Simulation summary

| formula | symmetry | case | functional | remark | result |
|---|---|---|---|---|---|
| the aqueous equilibrium [MoO3(H2SiO4)]²⁻ + H4SiO4 + H2O ⇌ [MoO3(H3SiO4)2(H2O)]²⁻ | - | ligand, in any protonation state: silicate | PBE0-D3(BJ)/SMD//B3LYP-D4 with no outer waters | not checked against measurements, and ωB97M-V/SMD's mean absolute error on binding constants is 8.1 log units | log10 equilibrium constant (25 °C) -3.0 |
| B-doped wurtzite Al₀.₆₇Sc₀.₃₃N with B on 16.7% of cation sites | - | (0001) film under +2% biaxial strain, one quasirandom Al₂₄Sc₁₆B₈N₄₈ supercell, lowest of the unconstrained polarization-reversal paths found, 48 f.u. reversed | HSE06 on r2SCAN+rVV10 geometries | - | computed Eg (at the transition state) 3.25 eV |
| amorphous InGaZnO4 of low density (5.53 g/cm³) | - | Zn atom (neighbours O at 1.89, 1.89 and 1.91 Å; nearest metal Ga at 2.99 Å; 2.59 Å from the defect) at an O vacancy (charge +2; the missing O was bonded to 2 In and 1 Zn; nearest metals In at 2.2 Å, In at 2.4 Å, Zn at 2.6 Å, Zn at 3.7 Å and Zn at 3.7 Å) | r2SCAN ΔSCF | not checked against measurements; a learned potential made the glass; without the cell's charged background, about 0.2 eV higher per unit of positive charge | core-electron binding energy shift ΔCEBE of Zn 2p from the Zn mean in the defect-free film 0.76 eV |
| a-Hf₂Si₂O₅N₂ | - | reaction Si-N + H2O → Si-OH + H-N of one molecule with one Si-N bond, min. found across such bonds | rev-vdW-DF2 on r2SCAN+rVV10 geometries | barely checked against measurements; a learned potential made the glass; probably about 0.2 eV too low, to judge by coupled cluster on molecules; the search is unsure in glasses with a metal | transition-state energy relative to the gas-phase molecule and pristine glass -0.12 eV |
| amorphous HfO2 with 6.7 OH per nm² | - | C atom (in C2F3O2; bonded to 3 F and C) of reacted CF3COOH (split into C2F3O2 (on Hf) and H (on O)), coverage 0.84 per nm² | HSE06 ΔSCF on r2SCAN+rVV10 geometries | not checked against measurements; one small patch, and a learned potential made the glass; other products may be lower | ΔBE(C 1s) vs. C bonded to 3 F and C in CF₃COOH(g) -1.73 eV |
| amorphous In₂O₃ | - | O atom (bonded to 3 In; to 4 In without the defect; 3.91 Å from the defect) at an O vacancy (charge +2; the missing O was bonded to 4 In; nearest metals In at 2.2 Å, In at 2.4 Å, In at 2.4 Å, In at 2.7 Å and In at 4.0 Å) | DFT (r2SCAN) | such values missed their lab check; a learned potential made the glass | ¹⁷O quadrupolar coupling constant C_Q 3.97 MHz; ηQ 0.83 |
| NiSi(010) (clean surface, Pnma indexing, b = shortest axis) | - | Cl atom (bonded to Sn, and to Ni of the surface) of intact adsorbed SnCl4, θ = 0.89 nm⁻² | PBEsol ΔSCF on r2SCAN+rVV10 geometries | not checked against measurements; the thin slab distorts; the surface is metastable, as it has a lower form; partly dissociated, with a bond stretched by over 18%; at best metastable, as a reacted form is lower | Cl 2p3/2 core-level shift (CLS) from Cl bound to Sn in gas-phase SnCl₄ after conversion to the vacuum scale by adding the adsorbate-free surface's work function -2.95 eV |
| cyclo[CH2CH2CHCHCH] adsorbed on Ru(10-11) | - | - | r2SCAN+rVV10//rev-vdW-DF2 | the same calculation in rev-vdW-DF2 missed its lab check | formation energy referenced to gas-phase CH₄ and H₂ 3.55 eV |
| O3≡Si• center with its central Si replaced by Sb near the polar-face 4H-SiC/SiO₂ interface | - | 4.6 Å into the amorphous SiO₂ from interface 1, the Si face (0001) of 4H-SiC against SiO₂ | DFT (r2SCAN) | one site in one model; shallow levels aren't counted | most stable charge state from the VBM to the CBM of 4H-SiC 0.00 e |
| a-GaZnO (Ga:Zn = 1:1) | - | Ga atom (neighbours O at 1.83, 1.84, 1.85 and 1.89 Å; nearest metal Zn at 2.98 Å; 4.67 Å from the defect) at an O vacancy (charge +1; the missing O was bonded to 1 Ga and 2 Zn; nearest metals Ga at 1.7 Å, Zn at 2.0 Å, Zn at 2.1 Å, Zn at 2.9 Å and Zn at 3.8 Å) | HSE06 on r2SCAN geometries | not checked against measurements; a learned potential made the glass; this method's Ga and In couplings were 30 to 70% too small in two measured radicals; the isotropic part lacks core polarization; this form is never the stable one in HSE06 | Ga-69 isotropic HFCC 35.6 MHz; smallest-magnitude principal value of the ⁶⁹Ga hyperfine tensor 33.2 MHz; intermediate-magnitude principal component of the gallium-69 hyperfine interaction 33.6 MHz; largest-magnitude ⁶⁹Ga A-tensor principal component 40.0 MHz |
| Si(100)-(2×1), with one OH and one H on each dimer, and every OH on the same side of the row | - | etch step (*Si)2(*SiH)Si(OH) + HF(g) + HF(g) → (*Si)2(*SiH)SiF + HF(g) + H2O(g) (HF replacing OH, with a second HF as the proton's relay), 1.18 nm² cell | r2SCAN+rVV10 | the saddle covers only a later part of the step | lower bound on the magnitude of the transition-state imaginary frequency 70 cm^-1 |
| COOH* → CO₂* + H* on Mo(321) | - | - | r2SCAN+rVV10//rev-vdW-DF2 | not checked against measurements | energy change of the surface reaction, each species adsorbed on its own -1.33 eV |
| reaction of Ir(CH₂CHCH₂)₃(g) with 9 NH₃(g) to give Ir(s), 9 HCN(g) and 33/2 H₂(g) | - | - | optB88-vdW//rev-vdW-DF2 | this method missed its lab check, putting depositions too far uphill | reaction energy (electronic) 17.18 eV; Gibbs free energy of reaction at 200 °C and 1 bar partial pressure of each gas 3.69 eV; Gibbs free energy of reaction at 300 °C and 1 bar partial pressure of each gas 1.65 eV; Gibbs free energy of reaction at 400 °C and 1 bar partial pressure of each gas -0.44 eV |
| boron at the coincidence-lattice interface between Ru(0001) and the O-terminated (0001) face of α-quartz SiO₂ | - | one solute atom per 0.82 nm², with SiO₂ strained -0.9% and -0.9% to fit a 13:4 surface-cell match at 13.9° rotation | DFT (r2SCAN) | not checked against measurements; an idealized interface, with no sites tried inside the SiO2 | ΔE_seg for the lowest-energy segregation site, bulk Ru interstitial reference (negative = attractive) -2.93 eV |
| rutile SnO₂ | - | pair made of the tin vacancy and a fluorine atom occupying an oxygen lattice site, charge state -3 | DFT (r2SCAN) | such values missed their lab check | initial-state chemical shift of the O 1s binding energy with respect to the defect-free host, averaged over 2 atoms located 3.8 Å from the center of the defect -0.66 eV; O 1s binding energy shift relative to defect-free bulk in the initial-state approximation (single atom 3.9 Å from the defect centre) -0.79 eV |
| o-phase Hf₀.₅Zr₀.₅O₂ MIM stack with TiN(111) as both electrodes | - | Zr atom (bonded to 4 O at 2.19 to 2.31 Å and 1 Ti at 2.97 Å; 2.5 Å into the orthorhombic Hf0.5Zr0.5O2 from the electrode's outer plane that the polarization points towards) in a stack | DFT (r2SCAN) | one small model of the interface; the stack's own moments are left out | Bader partial charge q of zirconium (ground state) 1.20 e; core-hole-induced increase in on-site electron occupation for bands within about 1 eV of EF 0.85 |
| oxygen-deficient m-Hf₀.₅Zr₀.₅O₂, S.G. P21/c, 3.12% of the oxygen sublattice vacant without charge compensation | - | on a (001) polar-phase template at +2% epitaxial strain, in its own energetically favored orientation, one Hf₁₆Zr₁₆O₆₂ quasirandom configuration | HSE06 on r2SCAN+rVV10 geometries | not checked against measurements | computed Eg (counting any defect levels) 1.75 eV |
| amorphous indium gallium zinc oxide with an atomic ratio of In:Ga:Zn = 1:3:2 | - | O atom (bonded to 1 In, 1 Ga and 1 Zn; 2.87 Å from the defect) at an O vacancy holding one H (charge -1; as H on metal; the missing O was bonded to 2 In, 1 Ga and 1 Zn; nearest metals In at 2.0 Å, In at 2.2 Å, Ga at 2.2 Å, Zn at 2.3 Å and Ga at 3.5 Å) | DFT (r2SCAN) | not checked against measurements; a learned potential made the glass; metals trap two of the electrons, and in HSE06 such forms are almost never as stable as charge +1; without the cell's charged background, about 0.2 eV higher per unit of positive charge; with the core hole its sign may differ | O 1s BE shift (initial state only) vs. mean O BE of the defect-free film -0.49 eV; defect-induced initial-state shift in the O 1s binding energy of the same atom -0.24 eV |
| one Re atom on free-standing monolayer 1H-MoS2 with O in place of one S of the upper face | - | where it lands from above | r2SCAN+rVV10 | - | QTAIM charge of Re 0.68 e; Hirshfeld atomic spin moment, Re 0.70 μB; total magnetic moment 1 μB; nearest-neighbour Re–O distance 2.03 Å; nearest-neighbour Re–S distance 2.21 Å; nearest-neighbour Re–Mo distance 2.64 Å |
| gaseous ZnH(NHtBu)⁺ | - | doublet, cation of: (tert-butylamido)hydridozinc | ωB97X-D3(BJ) | - | zero-point energy 3.912 eV |
| AlN (aluminum nitride) | - | carbon atom occupying an aluminum lattice site, charge +1, atom: Al with 4 N at 1.86 to 2.00 Å, 3.1 Å from the defect | r2SCAN ΔSCF | such values missed their lab check, which had only other elements | Al 2p core-level shift (CLS) referenced to the ideal bulk crystal 0.67 eV; Al 2p BE shift due to initial-state effects, relative to the perfect lattice 0.71 eV; final-state contribution to the Al 2p core-level shift relative to the perfect crystal -0.04 eV |
| initially bare Ni(111), after adsorbing 6.4 H per nm² | - | reaction H(g) → H(surface), 0.62 nm² cell | rev-vdW-DF2//r2SCAN+rVV10 | r2SCAN+rVV10 missed its lab check; its electronic state is in doubt | ΔEr averaged over coverage from 0 to this value -2.97 eV |
| bare TiN(100) surface | - | reaction butanal → C4H7O* + H* (by C-H scission, on the surface's metal atoms), 1.16 nm² supercell | rev-vdW-DF2//r2SCAN+rVV10 | r2SCAN+rVV10 missed its lab check on barriers | reaction barrier from the adsorbed state 1.04 eV; ETS relative to the separated reactants -0.15 eV |
| alpha-Al₂O₃ | - | germanium atom occupying an aluminum lattice site, q = -1, defect density 1×10²⁰ cm⁻³, without phonon-carrier scattering | PBEsol (partly with r2SCAN force constants) + T-matrix and Boltzmann transport | the same calculation in r2SCAN missed its lab check on dopants that give free carriers | avg. phonon-defect scattering rate (ΔM only, f = 2 THz) 0.27 ns⁻¹; avg. phonon-defect scattering rate (ΔM only, f = 3 THz) 1.9 ns⁻¹; avg. phonon-defect scattering rate (ΔM only, f = 4 THz) 9.9 ns⁻¹; avg. phonon-defect scattering rate (ΔM only, f = 6 THz) 140 ns⁻¹; avg. phonon-defect scattering rate (ΔM only, f = 8 THz) 77 ns⁻¹; avg. phonon-defect scattering rate (ΔM only, f = 12 THz) 35 ns⁻¹ |
| cubic Cu | Fm3̄m | atomic S adsorbate on the (100)-oriented surface, unreconstructed, with the step along [011], on the vicinal (9 -1 1) surface with terraces 11.4 Å wide, one S per 7.6 Å of step, with S at the step, bonded to 2 Cu of the step's foot, 2 Cu of the terrace and 1 Cu of the step's edge | DFT-PBEsol | not checked against measurements; on a coarse k-mesh; may be a saddle | relative energy (lowest-energy step site set to zero) 0.19 eV |
| Gd-doped wurtzite AlN with Gd on 8.33% of cation sites | - | (0001) film with εxx = εyy = +3% in the film plane, one Al₄₄Gd₄N₄₈ SQS supercell, all dipoles reversed together via the layered hexagonal structure | DFT (r2SCAN) | the same calculation in r2SCAN+rVV10 missed its lab check; real films switch at far lower fields | ideal coercive field from the steepest point of the switching energy profile, forward 24.1 MV/cm; backward-switching intrinsic Ec, from the steepest gradient of the energy–polarization path 23.8 MV/cm |
| Sn at the Σ5 [001] symmetric tilt grain boundary with (310) boundary plane in fcc Rh | - | substitutional (Rh replaced), solute loading 1.09 atoms per nm² | PBEsol + Landauer transport | the same calculation in r2SCAN missed its lab check on pure metals' clean boundaries; may not be converged | excess specific resistance relative to the clean boundary -0.002 fΩ m²; specific resistance (resistance × area) 0.541 fΩ m²; mean electron reflectivity 56.0 %; ballistic Landauer conductance per unit area 1.035 ×10¹⁵ S/m² |
| (101)-oriented SiO₂ in the alpha-cristobalite phase with 4.9 surface F atoms per nm² | - | etch step (*O)SiF3 + CF2(g) → SiF3-CF2-*O (CF2 inserting into the Si-O back bond; once the site has reacted with 2 HF), 1.63 nm² surface cell | r2SCAN+rVV10 | - | ZPE correction to the activation energy from the adsorbed state 0.03 eV; ZPE correction to ETS (referenced to the separated reactants) 0.08 eV; ZPE correction to the reactant adsorption energy 0.05 eV; ΔZPE of reaction, from isolated reactants to product 0.11 eV |
| homogeneous gas reaction SiHCl₃ + SiF₂ → SiHF₂SiCl₃ (bond insertion) | - | - | ωB97X-D3(BJ) | - | Hirshfeld charge on the less positive Si at the reaction site in the product 0.26 e; Hirshfeld charge on the more positive Si at the reaction site in the product 0.42 e |
| Mo on S's site beside a vacancy of S in the same plane in free-standing monolayer 2H-MoS2 | - | - | hybrid DFT (HSE06) | such values missed their lab check | trap level Et − Ev (+/0) 0.48 eV; trap depth Ec − Et (+/0) 1.74 eV; (+1/0) charge transition level relative to the vacuum level -5.89 eV; trap level Et − Ev (0/-) 1.67 eV; trap depth Ec − Et (0/-) 0.55 eV; (0/-1) charge transition level relative to the vacuum level -4.70 eV |
| surface-bound CCN on silicon-terminated TaSi₂(101̄2) | - | - | r2SCAN+rVV10//rev-vdW-DF2 | the same calculation in rev-vdW-DF2 missed its lab check; the surface itself rearranges | formation energy E_f with respect to gaseous CH₄, NH₃ and H₂ 3.49 eV |
| amorphous indium gallium zinc oxide (In:Ga:Zn = 4:1:1 in atomic ratio) with interstitial hydrogen | - | sample average | HSE06 (relaxed in HSE06) + transition-state theory with r2SCAN prefactors | a learned potential made the glass; the activation energy is too high, to judge by measurements | base-10 logarithm of the defect diffusivity in cm²/s at 100 °C, Fermi energy at the conduction band edge, with trapping at charge -1 -19.4; base-10 logarithm of the defect diffusivity in cm²/s at 200 °C, Fermi energy at the conduction band edge, with trapping at charge -1 -15.5; base-10 logarithm of the defect diffusivity in cm²/s at 300 °C, Fermi energy at the conduction band edge, with trapping at charge -1 -13.0; base-10 logarithm of the defect diffusivity in cm²/s at 400 °C, Fermi energy at the conduction band edge, with trapping at charge -1 -11.3 |